Computed values

Compound	Symmetry	Method	Result
O6 Sc2 Te1	P4_2/mnm, No. 136	r2SCAN	mean Bader charge (Sc) 2.16 e; mean Bader charge (Te) 3.49 e; mean Bader charge (O) -1.30 e
Mo1 Ni1 P2 Sr1	I-4m2, No. 119	r2SCAN	mean Bader basin volume (Sr) 19.0 Å³; mean Bader basin volume (Mo) 15.7 Å³; mean Bader basin volume (Ni) 13.0 Å³; mean Bader basin volume (P) 22.6 Å³
Gd1 H2 N1 O5	P2_1, No. 4	HSE06	calculated least direct gap 5.60 eV
Zr2Rh2Au	P4/mbm	r2SCAN	reflectance (450 nm) 49 %; reflectance (550 nm) 46 %; reflectance (633 nm) 49 %; reflectance (650 nm) 49 %
F1 S2 Sb1 Sr1	P4/nmm, No. 129	r2SCAN+rVV10 shifted to the HSE06 gap	onset of direct absorption at 10 per μm 0.89 eV; efficiency of an ideal solar cell 0.5 μm thick by direct absorption 13.1 %
TiPd5Cu4	P4/mmm	r2SCAN	volume 13.7 Å³ per atom
bromapatite (Ca5(PO4)3Br)	-	r2SCAN	volume 13.3 Å³ per atom
In3 Nb1 Pt12	P4/mmm, No. 123	r2SCAN	resistivity times mean free path along worst axis 26.1 ×10⁻¹⁶ Ω m²
Al1 Cu1 La3	C2/m, No. 12	r2SCAN	nearest neighbours (Cu–Cu) 2.48 Å; nearest neighbours (Al–Al) 2.67 Å; nearest neighbours (La–Cu) 2.86 Å; nearest neighbours (La–Al) 3.21 Å
Am1 O11 Ta4	P6_322, No. 182	r2SCAN	mean Bader charge (Am) 1.84 e; mean Bader charge (Ta) 3.03 e; mean Bader charge (O) -1.27 e
Sr3MgPt3	Cmcm	r2SCAN	energy of formation -0.86 eV per atom
Pt1 Sc1 Y1	P-62m, No. 189	r2SCAN	bulk modulus 94 GPa
Hf2(PO4)2(SO4)	Cc	HSE06	calculated least direct gap 6.95 eV; calculated band gap with spin-orbit coupling 6.84 eV; calculated least direct gap with spin-orbit coupling 6.90 eV
Sn3W(PO4)6	R3	r2SCAN	bulk modulus 58 GPa
B2 Fe4 Y1	Cmmm, No. 65	r2SCAN	interband ε2 (0.5 eV) 84; interband ε2 (0.75 eV) 84; interband ε2 (1 eV) 61; interband ε2 (1.25 eV) 33; interband ε2 (1.5 eV) 24; interband ε2 (2 eV) 18
Cs3 La1 O6 Sb2	P-3m1, No. 164	HSE06	calculated band gap 4.05 eV